First-principles data

Crystal  Space group  System  Method  Remark  Result
4H-SiC  -  complex of a C interstitial and Si-site vanadium, in its lowest form at each charge  DD-r2SCAN  not checked against measurements  algebraically smallest eigenvalue of Pij, the elastic dipole tensor, in the 0 charge state (positive if the crystal expands) 8.8 eV; second-largest principal component of the elastic dipole tensor for charge state 0 (positive if the defect expands the lattice) 16.5 eV; maximum eigenvalue of the elastic dipole tensor Pij for q = 0 (positive = expansive) 35.8 eV
α-Al2O3  No. 167  F_O-Cl_O associate, in its lowest form at each charge  HSE  not checked against measurements  min eig(Pij), elastic dipole tensor, q = -2, EF − E_VBM = 0 (positive for expansion) 23.7 eV; elastic dipole P_mid (intermediate eigenvalue, positive for outward expansion of the crystal), charge -2, EF = VBM 46.0 eV; maximum principal elastic dipole, charge -2, EF − E_VBM = 0 (positive for expansion) 67.7 eV